Calculated properties

Sc5Mg2Ni2Pd in P4/mbm | r2SCAN | ε2^inter(3 eV): 9.7 | ε2^inter(5 eV): 7.2
Ga1 Ge2 Rh1 in Cmcm | r2SCAN | ε2^inter(0.5 eV): 27 | ε2^inter(0.75 eV): 25 | ε2^inter(1 eV): 29 | ε2^inter(1.25 eV): 30 | ε2^inter(1.5 eV): 34 | ε2^inter(2 eV): 27
Ag2 Al2 Au3 in C2/m | r2SCAN | ε2^inter(3 eV): 8.7 | ε2^inter(5 eV): 3.9
Ti4Sn2BN in P-3m1 | r2SCAN | ε2^inter(3 eV): 16 | ε2^inter(5 eV): 10
Hf1 Rh1 Zr4 in C2/m | r2SCAN | ε2^inter(0.5 eV): 88 | ε2^inter(0.75 eV): 64 | ε2^inter(1 eV): 46 | ε2^inter(1.25 eV): 39 | ε2^inter(1.5 eV): 32 | ε2^inter(2 eV): 23
Br3 F1 Pd1 in C2/m | r2SCAN | ε2^inter(3 eV): 4.5 | ε2^inter(5 eV): 2.4
Ba1 In4 Pt4 in P42/nmc | r2SCAN | ε2^inter(0.5 eV): 91 | ε2^inter(0.75 eV): 56 | ε2^inter(1 eV): 45 | ε2^inter(1.25 eV): 34 | ε2^inter(1.5 eV): 24 | ε2^inter(2 eV): 15
Au1 Rh2 Si4 in R-3m | r2SCAN | ε2^inter(3 eV): 11 | ε2^inter(5 eV): 8.9